When AlGa3BP5 (Imm2, no. 44) is calculated with r2SCAN, the effective mass of electrons is 0.39 m₀.
We ran PBEsol on SnPbSe4O12 (P-1) and found that its calculated band gap is 1.9 eV.
When Ta2ScLaO8 (C2, no. 5) is calculated with RS-DDH, the calculated band gap is 5.8 eV.
We ran LDA on Pt2NbMg (P4/mmm, no. 123) (remark: without LO-TO splitting) and found that its maximum zone-center phonon frequency (no LO-TO splitting) is 320 cm^-1.
We ran PET-OMAD-S (machine-learned potential) on Ga8P5Sb3 (Pm, no. 6) and found that its mean atomic volume is 23 Å³ per atom.
When Zn4RuTi3 (P4/mmm, no. 123) is calculated with HSE06, the enthalpy of formation is -0.3 eV atom⁻¹.
When NiCoSc4Mg4 (Cmmm, no. 65) is calculated with PBEsol, the enthalpy of formation is -0.2 eV atom⁻¹.
We ran r²SCAN+rVV10 on NiAu2F8 (C2/m) (remark: without LO-TO splitting) and found that its maximum zone-center phonon frequency (no LO-TO splitting) is 605 cm^-1.